Simulation summary

PtSSe-on-PtSe2 bilayer, AbC BcA stacked, with the PtSSe layer ordered S-Pt-Se upward, anion positions in capital letters, lowest plane first, strained to remove the lattice mismatch
functional: optB86b-vdW
remark: not checked against measurements
VBM relative to the vacuum level above: -5.049 eV
conduction band minimum relative to the top vacuum level: -4.384 eV

bilayer of BiTeI (I-Bi-Te from the bottom) on BiTeI (Te-Bi-I from the bottom) in AbC AbC stacking, stacking listed bottom to top, anions in uppercase
functional: HSE06 on r²SCAN+rVV10 geometries
remark: not checked against measurements
VBM relative to the vacuum level above (at 0.24 of the way from Γ to K): -5.943 eV
share of the VBM partial charge density in layer 1 from the bottom: 50 %
share of the VBM partial charge density in layer 2 from the bottom: 50 %
EC(Γ) − E_vac,top: -3.959 eV
layer 1 character of the conduction-band minimum (bottom layer = 1): 50 %
layer 2 character of the conduction-band minimum (bottom layer = 1): 50 %

3R-like MoSi2N4 homobilayer with the stacking sequence AbBcBbA BcCaCcB, in-plane lattice strained +2% along both axes, site letters run upward, cations lowercase and anions uppercase
functional: rev-vdW-DF2 with spin-orbit coupling
remark: not checked against measurements
Γ-point valence band edge referenced to the upper vacuum level: -5.234 eV
share of the VBM partial charge density in layer 1 from the bottom: 95 %
share of the VBM partial charge density in layer 2 from the bottom: 5 %
conduction band minimum at K relative to the top vacuum level: -4.087 eV
layer 1 character of the conduction-band minimum (bottom layer = 1): 0.00 %
layer 2 character of the conduction-band minimum (bottom layer = 1): 100 %

WSe2, 6 layers, stacking AbA BcB AbA BcB CaC BcB, stacking listed bottom to top, anions in uppercase
functional: LDA
remark: not checked against measurements
VBM relative to the vacuum level above: -5.046 eV
conduction band minimum relative to the top vacuum level: -4.111 eV

bilayer GeI2 (parallel, AbC BcA stacking), stacking listed bottom to top, anions in uppercase
functional: LDA
remark: not checked against measurements
VBM relative to the vacuum level above: -5.761 eV
conduction band minimum relative to the top vacuum level: -3.874 eV

a bilayer of ZrSSe (Se-Zr-S from the bottom) on SnS2 in AbC BcA stacking, sites lettered from the bottom, anions in capitals, strained to a common lattice
functional: HSE06 on r²SCAN+rVV10 geometries
remark: not checked against measurements
Γ-point valence band edge referenced to the upper vacuum level: -6.336 eV
share of the VBM partial charge density in layer 1 from the bottom: 0.00 %
share of the VBM partial charge density in layer 2 from the bottom: 100 %
CBM at M vs. vacuum (top surface): -5.083 eV
layer 1 character of the conduction-band minimum (bottom layer = 1): 28 %
layer 2 character of the conduction-band minimum (bottom layer = 1): 72 %

bilayer of MoSiGeN4 (N-Ge-N-Mo-N-Si-N from the bottom) on MoSiGeN4 (N-Si-N-Mo-N-Ge-N from the bottom) in AbBcBbA BaAcAaB stacking, stacking listed bottom to top, anions in uppercase
functional: rev-vdW-DF2 with spin-orbit coupling
remark: not checked against measurements
Γ-point valence band edge referenced to the upper vacuum level: -5.288 eV
share of the VBM partial charge density in layer 1 from the bottom: 50 %
share of the VBM partial charge density in layer 2 from the bottom: 50 %
conduction band minimum at K relative to the top vacuum level: -4.065 eV
layer 1 character of the conduction-band minimum (bottom layer = 1): 50 %
layer 2 character of the conduction-band minimum (bottom layer = 1): 50 %

bilayer of GaSe-type Ga2SSe (Se-Ga-Ga-S from the bottom) on ZrS2 in AbC AccA stacking, anion positions in capital letters, lowest plane first, strained to remove the lattice mismatch
functional: rev-vdW-DF2 with spin-orbit coupling
remark: not checked against measurements
VBM relative to the vacuum level above (at 0.21 of the way from Γ to K): -6.234 eV
share of the VBM partial charge density in layer 1 from the bottom: 11 %
share of the VBM partial charge density in layer 2 from the bottom: 89 %
CBM at M vs. vacuum (top surface): -5.642 eV
layer 1 character of the conduction-band minimum (bottom layer = 1): 99 %
layer 2 character of the conduction-band minimum (bottom layer = 1): 1 %

SnS-type monolayer of Pb2SeTe (Pb and Se above, Pb and Te below), relaxed from a polar start
functional: LDA
remark: not checked against measurements; it has no polar well
VBM relative to the vacuum level above: -4.456 eV
conduction band minimum relative to the top vacuum level: -3.629 eV

bilayer of GaSe-type Ga2SSe (S-Ga-Ga-Se from the bottom) on GaSe in AbbA CaaC stacking, anion positions in capital letters, lowest plane first, strained to remove the lattice mismatch
functional: rev-vdW-DF2
remark: not checked against measurements
VBM relative to the vacuum level above: -5.586 eV
conduction band minimum relative to the top vacuum level: -4.198 eV

an NbOI2-type monolayer of ZrOF2, relaxed from a polar start
functional: LDA
remark: not checked against measurements; it has no polar well
VBM relative to the vacuum level above: -7.053 eV
conduction band minimum relative to the top vacuum level: -3.692 eV

AlGaSe2Te monolayer of the α-In2Se3 structure type, stacked Se-Al-Te-Ga-Se upward from the bottom, polar form = fourfold metal below, reversed form = fourfold metal above, evaluated at the polar form's lattice
functional: PBEsol with spin-orbit coupling
remark: not checked against measurements; the polar form is unstable
VBM relative to the vacuum level above (at 0.04 of the way from Γ to K): -3.995 eV
CBM at 0.04 of Γ→K vs. vacuum (top surface): -3.967 eV